Calculated properties

formula & symmetry & case & functional & remark & p contribution to the site's PAW-sphere spin magnetisation [electrons] \\
\hline
quartz (SiO$_{2}$) & P3$_{2}$21 & complex of interstitial lithium and silicon-site carbon (Li$_{i}$–C$_{Si}$), charge 0, spin 1/2, about C1 symmetry, nucleus: O with 1 C at 1.32 Å and 1 Si at 1.61 Å, 1.32 Å from the atom with the most spin & HSE & - & 0.062 \\
HfO$_{2}$ & Pca2$_{1}$ & complex of hafnium-site zirconium and hafnium-site tantalum (Zr$_{Hf}$–Ta$_{Hf}$), charge -1, spin 1, about C1 symmetry, nucleus: O with 2 Hf at 2.08 to 2.09 Å and 1 Ta at 2.12 Å, 2.12 Å from the atom with the most spin & HSE & the electron may be partly the host's own & 0.002 \\